First-principles data

formula  symmetry  case  theory  result
Hf4ZrTiN6  P3  neutral Hf vacancy (site 1 of 2), 36-atom cell  vdW-DF2  DOS near E<sub>F</sub> (about ±0.4 eV) 0.296 states/eV per atom
monoclinic Fe8 Ga1 Hf3  Cm  neutral point defect Vac<sub>Fe</sub> (site 2 of 4), calculated in a cell of 36 atoms  r2SCAN  DOS near E<sub>F</sub> (about ±0.4 eV) 0.673 states/eV per atom; spin polarisation in the vicinity of the Fermi level -27.81 %; net magnetic moment of the simulation cell (spin only) 44.53 Bohr magnetons; largest single-site spin moment (m<sub>max</sub>) 2.525 Bohr magnetons